We ran HSE on the (110) surface of cubic Cs2NaAlF6 in Fm-3m (6.1 Å film) and found that its CBM depth below vacuum is 1.33 eV. We ran GGA-PBEsol on the (010) face of Ni$_5$Ge in Cmmm (5.2 Å thick film) and found that its density of states within about 0.2 eV of the Fermi energy is 1.235 states/eV per atom, its spin polarization near the Fermi level is -41.13 % and its largest atomic spin magnetic moment is 0.377 μ_B. When the (100) face of SrInN in P4/nmm (9.6 Å thick film) is calculated with PET-MAD-S 1.6 (machine-learned potential), the specific surface energy is 0.92 J m⁻². When the (110) face of LaIrAl$_2$ in Cmcm (7.8 Å thick film) is calculated with MACE-MPA-0 (machine-learned potential), the specific surface energy is 1.20 J m⁻².